DFT results

r2SCAN meta-GGA predicts that an O atom (bonded to 2 Ga and 1 Zn at 1.82 to 2.06 Å) in amorphous Ga-Zn oxide (Ga:Zn = 1:1) (defect-free, quenched sample 3) (remark: such values missed their lab check; a learned potential made the glass) has a quadrupole coupling C_Q of ¹⁷O of 5.37 MHz and a field-gradient asymmetry η of 0.50. r2SCAN meta-GGA gives an O atom (bonded to 1 Ga and 2 Zn; to 1 Ga and 3 Zn without the defect; 3.77 Å from the defect) at interstitial H (charge -1; as a hydroxyl; nearest metals Ga at 2.5 Å, Ga at 2.7 Å, Ga at 3.1 Å, Ga at 3.3 Å and Ga at 3.3 Å) in amorphous Ga-Zn oxide (Ga:Zn = 2:1) (remark: such values missed their lab check; a learned potential made the glass; metals trap two of the electrons; includes a lasting rearrangement of the glass) a quadrupole coupling C_Q of ¹⁷O of 4.80 MHz and a field-gradient asymmetry η of 0.59. HSE06 on r2SCAN geometries predicts that an O atom (bonded to 2 Ga and 1 Zn; 2.40 Å from the defect) at an O vacancy holding one H (charge -1; as H on metal; the missing O was bonded to 3 Ga and 1 Zn; nearest metals Ga at 1.6 Å, Ga at 1.7 Å, Ga at 2.3 Å, Zn at 2.6 Å and Ga at 3.4 Å) in amorphous Ga-Zn-O with Ga:Zn = 5:1 (remark: such values missed their lab check; a learned potential made the glass; metals trap two of the electrons) has a quadrupole coupling C_Q of ¹⁷O of 4.93 MHz. LAK on r2SCAN geometries gives an O atom (bonded to 2 Ga and 1 Zn; 3.09 Å from the defect) at interstitial H (charge -1; as H on metal; nearest metals Ga at 1.6 Å, Ga at 2.4 Å, Zn at 3.0 Å, Zn at 3.2 Å and Zn at 3.3 Å) in amorphous Ga-Zn-O with Ga:Zn = 1:2 (remark: such values missed their lab check; a learned potential made the glass; usually not the lowest form at this charge; includes a lasting rearrangement of the glass) a quadrupole coupling C_Q of ¹⁷O of 5.49 MHz. HSE06 on r2SCAN geometries predicts that an O atom (bonded to 4 In; 3.51 Å from the defect) at interstitial H (charge +1; as a hydroxyl; nearest metals Ga at 2.6 Å, In at 2.7 Å, In at 2.8 Å, In at 2.9 Å and Zn at 3.3 Å) in amorphous In-Ga-Zn-O (In:Ga:Zn = 5:1:6) (remark: such values missed their lab check; a learned potential made the glass) has a quadrupole coupling C_Q of ¹⁷O of -2.92 MHz. LAK on r2SCAN geometries gives an O atom (bonded to 1 Ga and 2 Zn; 3.12 Å from the defect) at an O vacancy (charge +2; the missing O was bonded to 4 Zn; nearest metals Zn at 2.3 Å, Zn at 2.4 Å, Zn at 2.4 Å, Zn at 3.3 Å and Zn at 3.4 Å) in InGaZnO4 in the amorphous phase (remark: such values missed their lab check; a learned potential made the glass) a quadrupole coupling C_Q of ¹⁷O of 4.37 MHz. LAK on r2SCAN geometries predicts that an O atom (bonded to 2 In and 1 Zn; to 2 In, 1 Ga and 1 Zn without the defect; 3.75 Å from the defect) at interstitial H (charge +1; as a hydroxyl; nearest metals Ga at 2.3 Å, In at 2.8 Å, Ga at 3.0 Å, Zn at 3.1 Å and Ga at 3.2 Å) in amorphous In-Ga-Zn oxide (In:Ga:Zn = 1:4:1) (remark: such values missed their lab check; a learned potential made the glass; includes a lasting rearrangement of the glass; the sign means little, as η is near 1) has a quadrupole coupling C_Q of ¹⁷O of -2.14 MHz. r2SCAN meta-GGA predicts that an O atom (bonded to 3 In and 1 Ga; 3.57 Å from the defect) at an O vacancy (charge 0; the missing O was bonded to 4 In; nearest metals In at 1.8 Å, In at 1.9 Å, In at 2.4 Å, In at 2.5 Å and Ga at 3.5 Å) in amorphous In-Ga-O with In:Ga = 2:1 (remark: such values missed their lab check; a learned potential made the glass) has a quadrupole coupling C_Q of ¹⁷O of 1.82 MHz and a field-gradient asymmetry η of 0.85.